Calculated properties

H_i in a-Ga-Zn-O (Ga:Zn = 5:1), averaged across samples, EF at the CBM, relative to half the H2 energy; DD-PBE0 (remark: a learned potential made the glass; the activation energy is too high, to judge by measurements); E_f + Em (lowest formation energy, long-range migration barrier), q = +1 1.61 eV
oxygen vacancy in amorphous In–Ga–O (In:Ga = 1:5), 180-atom model no. 8, EF = E_CBM, chemical potential from ½O2; DD-PBE0 (remark: a learned potential made the glass; not checked against measurements); E_f + Em (lowest formation energy, long-range migration barrier), q = +2 5.20 eV
oxygen vacancy in amorphous In–Zn–O (In:Zn = 1:1), 162-atom model no. 6, EF = E_CBM, chemical potential from ½O2; HISS (remark: a learned potential made the glass; not checked against measurements); E_f + Em (lowest formation energy, long-range migration barrier), q = +2 4.23 eV
H_i in low-density a-InGaZnO4 (ρ = 5.24 g/cm³), 168-atom model no. 3, EF = E_CBM, chemical potential from ½H2; HISS (remark: a learned potential made the glass; the activation energy is too high, to judge by measurements); E_f + Em (lowest formation energy, long-range migration barrier), q = +1 0.49 eV
oxygen vacancy in amorphous Ga–Zn–O (Ga:Zn = 1:5), 150-atom model no. 7, EF = E_CBM, chemical potential from ½O2; DD-PBE0 (remark: a learned potential made the glass; not checked against measurements; corrected for the glass's own relaxation); E_f + Em (lowest formation energy, long-range migration barrier), q = +2 4.87 eV
H_i in a-In-Ga-Zn-O (In:Ga:Zn = 4:2:3), 168-atom model no. 1, EF = E_CBM, chemical potential from ½H2; HISS (remark: a learned potential made the glass; the activation energy is too high, to judge by measurements; the highest saddle's energy is only estimated); E_f + Em (lowest formation energy, long-range migration barrier), q = +1 0.74 eV
H_i in a-In-Ga-Zn-O (In:Ga:Zn = 4:1:1), 174-atom model no. 1, EF = E_CBM, chemical potential from ½H2; HSE06 hybrid DFT (remark: a learned potential made the glass; the activation energy is too high, to judge by measurements); E_f + Em (lowest formation energy, long-range migration barrier), q = +1 0.03 eV
oxygen vacancy in amorphous In–Ga–O (In:Ga = 3:1), 180-atom model no. 8, EF = E_CBM, chemical potential from ½O2; DD-PBE0 (remark: a learned potential made the glass; not checked against measurements; the highest saddle's energy is only estimated; corrected for the glass's own relaxation); E_f + Em (lowest formation energy, long-range migration barrier), q = +2 3.39 eV
H_i in a-In-Zn-O (In:Zn = 1:3), 153-atom model no. 1, EF = E_CBM, chemical potential from ½H2; r2SCAN meta-GGA (remark: a learned potential made the glass; the activation energy is too high, to judge by measurements); E_f + Em (lowest formation energy, long-range migration barrier), q = +1 -0.16 eV
oxygen vacancy in amorphous Ga–Zn–O (Ga:Zn = 1:1), 162-atom model no. 2, EF = E_CBM, chemical potential from ½O2; r2SCAN meta-GGA (remark: a learned potential made the glass; not checked against measurements; corrected for the glass's own relaxation); E_f + Em (lowest formation energy, long-range migration barrier), q = +2 4.14 eV
H_i in a-In-Zn-O (In:Zn = 5:1), 174-atom model no. 6, EF = E_CBM, chemical potential from ½H2; HISS (remark: a learned potential made the glass; the activation energy is too high, to judge by measurements; the highest saddle's energy is only estimated); E_f + Em (lowest formation energy, long-range migration barrier), q = +1 0.02 eV
O-site vacancy in the amorphous phase of In2O3, 180-atom model no. 5, EF = E_CBM, chemical potential from ½O2; HSE06 hybrid DFT (remark: a learned potential made the glass; not checked against measurements); E_f + Em (lowest formation energy, long-range migration barrier), q = +2 1.88 eV
oxygen vacancy in amorphous In–Ga–Zn–O (In:Ga:Zn = 5:1:6), 162-atom model no. 4, EF = E_CBM, chemical potential from ½O2; HSE06 hybrid DFT (remark: a learned potential made the glass; not checked against measurements); E_f + Em (lowest formation energy, long-range migration barrier), q = +2 3.41 eV
an O vacancy in amorphous In-Ga-Zn oxide (In:Ga:Zn = 2:3:1), 174-atom sample no. 4, Fermi level at the conduction band minimum, against ½O2; r2SCAN meta-GGA (remark: a learned potential made the glass; not checked against measurements; corrected for the glass's own relaxation); E_f + Em (lowest formation energy, long-range migration barrier), q = +2 3.33 eV
H_i in a-In-Ga-O (In:Ga = 1:1), 180-atom model no. 3, EF = E_CBM, chemical potential from ½H2; HISS (remark: a learned potential made the glass; the activation energy is too high, to judge by measurements; the highest saddle's energy is only estimated); E_f + Em (lowest formation energy, long-range migration barrier), q = +1 0.76 eV
oxygen vacancy in amorphous In–Ga–Zn–O (In:Ga:Zn = 2:1:3), 162-atom model no. 2, EF = E_CBM, chemical potential from ½O2; HSE06 (relaxed in HSE06) (remark: a learned potential made the glass; not checked against measurements; the highest saddle's energy is only estimated; corrected for the glass's own relaxation); E_f + Em (lowest formation energy, long-range migration barrier), q = +2 2.73 eV
interstitial H in amorphous In-Sn oxide (In:Sn = 9:1), 153-atom sample no. 5, Fermi level at the conduction band minimum, against ½H2; DD-PBE0 (remark: a learned potential made the glass; the activation energy is too high, to judge by measurements); E_f + Em (lowest formation energy, long-range migration barrier), q = +1 -0.12 eV
an O vacancy in amorphous Ga-Zn oxide (Ga:Zn = 2:1), 168-atom sample no. 8, Fermi level at the conduction band minimum, against ½O2; DD-PBE0 (remark: a learned potential made the glass; not checked against measurements; corrected for the glass's own relaxation); E_f + Em (lowest formation energy, long-range migration barrier), q = +2 6.34 eV
interstitial H in amorphous In-Ga-Zn oxide (In:Ga:Zn = 3:1:1), 168-atom sample no. 4, Fermi level at the conduction band minimum, against ½H2; r2SCAN meta-GGA (remark: a learned potential made the glass; the activation energy is too high, to judge by measurements); E_f + Em (lowest formation energy, long-range migration barrier), q = +1 -0.24 eV
H_i in a-In-Ga-Zn-O (In:Ga:Zn = 3:1:2), 168-atom model no. 7, EF = E_CBM, chemical potential from ½H2; HSE06 (relaxed in HSE06) (remark: a learned potential made the glass; the activation energy is too high, to judge by measurements); E_f + Em (lowest formation energy, long-range migration barrier), q = +1 0.21 eV
an O vacancy in amorphous In-Zn oxide (In:Zn = 2:1), mean over samples, Fermi level at the conduction band minimum, against ½O2; HSE06 hybrid DFT (remark: a learned potential made the glass; not checked against measurements); E_f + Em (lowest formation energy, long-range migration barrier), q = +2 2.37 eV
oxygen vacancy in amorphous In–Zn–O (In:Zn = 1:2), averaged across samples, EF at the CBM, relative to half the O2 energy; DD-PBE0 (remark: a learned potential made the glass; not checked against measurements); E_f + Em (lowest formation energy, long-range migration barrier), q = +2 3.46 eV
interstitial H in amorphous In-Ga-Zn oxide (In:Ga:Zn = 1:4:1), 174-atom sample no. 2, Fermi level at the conduction band minimum, against ½H2; HSE06 (relaxed in HSE06) (remark: a learned potential made the glass; the activation energy is too high, to judge by measurements); E_f + Em (lowest formation energy, long-range migration barrier), q = +1 0.92 eV
oxygen vacancy in amorphous In–Ga–O (In:Ga = 2:1), 180-atom model no. 3, EF = E_CBM, chemical potential from ½O2; HISS (remark: a learned potential made the glass; not checked against measurements); E_f + Em (lowest formation energy, long-range migration barrier), q = +2 3.60 eV